{"formula": "Ta₅NbN₆", "sg": "#8", "case": "neutral vacant tantalum site (site 1 of 4), 24-atom cell, from the pure elements", "xc": "PET-OMAD-S (machine-learned potential)", "defect formation energy [eV]": 4.4}